Computed values

Cu2 Ga2 Hf1 Zr1 (#187), ordered P-6m2 structure with 75% unlike-atom pairs | HSE | near-Fermi-level density of states (DOS, window half-width ≈ 0.4 eV) 0.364 states/eV per atom